{"formula": "SiH₃Cl adsorbed on the clean, buckled-dimer Si(100)-p(2×2) surface", "case": "intact molecule, surface coverage 0.85 nm^-2", "xc": "r²SCAN+rVV10", "remark": "at best metastable, as a reacted form is lower in r2SCAN+rVV10", "E_def,surf [eV]": 0.06, "energy cost of distorting the adsorbate from its free geometry to its adsorbed geometry [eV]": 0.04, "interaction energy between the deformed adsorbate and the deformed surface [eV]": -0.58, "non-local van der Waals contribution to the adsorption energy [eV]": -0.22, "ΔZPE of adsorption [eV]": 0.02, "top harmonic vibrational wavenumber of the adsorbate [cm⁻¹]": 2283}
{"formula": "Mo(110) surface carrying 28.6 adsorbed fluorine atoms per nm², with no termination before adsorption", "case": "removal of one surface atom as MoF6(g), cell area 0.84 nm²", "xc": "r²SCAN+rVV10", "remark": "not checked against measurements; a rebuilt layer, which a real surface needn't reach; an upper bound", "E_removal (easiest site found, any ligands from the surface) [eV]": 2.70}
{"formula": "gaseous TaCl3(OtBu)⁻", "case": "singlet, anion of: (tert-butoxo)trichlorotantalum", "xc": "ωB97M-V//ωB97X-D3(BJ)", "remark": "spin-contaminated", "Eel(S = 1) − Eel(S = 0) [eV]": 0.22}
{"formula": "a-SiO₂ slab with 4.1 surface OH per nm²", "case": "reaction O-H* + Ru(acac)2(CO)2 → O-Ru(acac)(CO)2* + Hacac (Ru(acac)2(CO)2 = bis(acetylacetonato)dicarbonylruthenium) at a full inhibitor layer of bis(dimethylamino)dimethylsilane (bound by SiMe2(NMe2)2 + H* → SiC4H12N* + C2H7N; 2.1 per nm²), less one molecule per cell,, supercell area of 1.45 nm²", "xc": "r²SCAN+rVV10", "remark": "one patch of a glass that a learned potential made; the reference layer relaxed to a lower form; the slab has a lower form", "Bader partial charge on the reacting H atom in the transition-state structure [e]": 0.66, "Bader partial charge on the reacting Ru atom in the transition-state structure [e]": 1.39}